1. Si-I, Co_Si, charge 0, spin 1/2, about C3v symmetry, nucleus: Si with 4 Si at 2.34 to 2.36 Å, 3.91 Å from the atom with the most spin, mean of 3 alike: r²SCAN on HSE06 geometries (remark: not fully relaxed; may be spin-contaminated) net unpaired spin inside the atomic Voronoi polyhedron 0.025 electrons
2. monoclinic HfO₂ [P2₁/c], N_O, charge +2, spin 1/2, on the O site with 3 Hf at a mean 2.08 Å, about C1 symmetry, nucleus: Hf with 7 O at 2.03 to 2.26 Å, 3.09 Å from the atom with the most spin: DD-PBE0 on HSE06 geometries net unpaired spin inside the atomic Voronoi polyhedron 0.010 electrons
3. 4H-SiC [P63mc], Cl on C's site next to interstitial O, 4H polytype, charge 0, spin 1/2, on the quasi-cubic site of C, about Cs symmetry, nucleus: Si with 4 C at 1.90 to 1.91 Å, 3.38 Å from the atom with the most spin: DD-PBE0 on HSE06 geometries net unpaired spin inside the atomic Voronoi polyhedron 0.017 electrons